DFT results

Within DD-r2SCANH, Cs2Sn2Br3Cl2I (Amm2) is found to have a calculated band gap of 1.74 eV. Within PET-OMat-S (machine-learned potential), CaCu2GaSi (I4mm) is found to have a bulk modulus of 77 GPa. In4Al2AsBi5 (P3m1, no. 156) (lattice parameters set to In4Al2AsSb5 values) was studied in PET-MAD-S 1.6 (machine-learned potential), where its lowest optical phonon at the zone centre (negative if imaginary) equals 18.44 cm⁻¹. Within HSE06, CdZnSn2As4 (I-4) is found to have a mean electron effective mass of 0.03 m_e. K2NaIBr2 (Immm, no. 71) was studied in r2SCAN, where its hole mass (harmonic mean over directions) equals 1.287 m_e, its highest zone-centre vibration of the computed cell equals 134.4 cm⁻¹ and its energy of mixing from K2NaI3 and K2NaBr3 in the Immm structure equals 7.704 meV/atom. Within PBEsol, Al5P4As (Imm2, no. 44) (remark: doubtful) is found to have a mean electronic relative permittivity of 8.573 and a long-wavelength refractive index (mean over directions) of 2.928. Within optB88-vdW, Sc2PbSnO6 (R3, no. 146) (+1% biaxial strain parallel to (0001)) is found to have a volume of 13.4 Å³/atom. AlTaO4 (Cmmm) was studied in r2SCAN+D3(BJ)-ATM, where its mean electronic relative permittivity equals 4.304 and its long-wavelength refractive index (mean over directions) equals 2.075. TiRuSi2 (Pmn2_1, no. 31) was studied in PBEsol, where its formation energy equals -0.67 eV/atom. AgCd2GaS4 (I-42m) was studied in PET-OMat-S (machine-learned potential), where its lowest optical phonon at the zone centre (negative if imaginary) equals 40.48 cm⁻¹, its mean lattice thermal conductivity at 300 K equals 2.450 W/(m K), its lattice thermal conductivity across the c axis at 300 K equals 2.512 W/(m K), its lattice thermal conductivity along the c axis at 300 K equals 2.327 W/(m K) and its mean lattice thermal conductivity at 300 K with a single isotope of each element equals 2.470 W/(m K). In2Al5As6Sb (R3m, no. 160) (under biaxial strain of -2.25% in the (0001) plane, other dimensions fixed) was studied in MACE-MPA-0+D3(BJ) (machine-learned potential) (remark: without LO-TO splitting), where its highest zone-center phonon frequency equals 376 cm-1. Cu2IrHg (P4/mmm, no. 123) was studied in HSE06, where its calculated band gap equals 0.00 eV. TiNbAl2 (Fm-3m, no. 225) was studied in PBEsol, where its density equals 5.038 g/cm³, its mean distance to the nearest neighbour equals 2.752 Å, its lattice constant a equals 6.356 Å and its mean distance from the Al site to its 8 nearest neighbours equals 2.752 Å. Within BLYP, LuPd (Pm-3m) (on the lattice of ScPd) is found to have a density of states within about 0.2 eV of the Fermi level of 0.529 states/eV per atom and a mean Fermi velocity of 7.998 10⁵ m/s. Within PBEsol, RuIr3 (I4/mmm, no. 139) is found to have a formation energy of -0.03 eV/atom. K2CdBr2Cl2 (C2/m, no. 12) (-2.25% biaxial strain parallel to (001)) was studied in PBEsol (remark: without LO-TO splitting), where its highest zone-center phonon frequency equals 224 cm-1. lead(II) telluride (P6_3/mmc, no. 194) (uniaxially strained by +0.8% along [11-20]) was studied in PBEsol0, where its calculated band gap equals 0.88 eV. Experiment gives unstrained PbTe (phase not stated) a band gap of 0.31 eV (300 K, at L point). LiBiTi2O6 (P4mm, no. 99) was studied in CAM-B3LYP+SOC, where its calculated smallest direct gap equals 6.925 eV. Cs2RbRhF6 (R-3, no. 148) was studied in DD-r2SCANH, where its calculated smallest direct gap equals 8.077 eV. Within HSE06, rock-salt yttrium mononitride (+1% biaxial strain parallel to (001)) is found to have a lowest optical phonon at the zone centre (negative if imaginary) of 169.4 cm⁻¹. Within AM05, ZrPt6Si4 (P-6m2, no. 187) is found to have a formation energy of -0.84 eV/atom. HfTaN (Cmmm, no. 65) was studied in HSE06, where its density of states within about 0.2 eV of the Fermi level equals 0.377 states/eV per atom. 1T-hafnium disulphide (at 1 GPa) was studied in r2SCAN+D3(BJ), where its lowest optical phonon at the zone centre (negative if imaginary) equals 161.8 cm⁻¹. Ti3CoPt2Ge3 (R32, no. 155) was studied in HSE06, where its density of states within about 0.4 eV of the Fermi level equals 0.391 states/eV per atom, its shear modulus (Hill average) equals 86.75 GPa, its Young's modulus (Hill average) equals 225.9 GPa, its highest zone-centre vibration of the computed cell equals 285.1 cm⁻¹, its Poisson's ratio (Hill average) equals 0.302 and its longitudinal speed of sound in a polycrystal equals 5.448 km/s.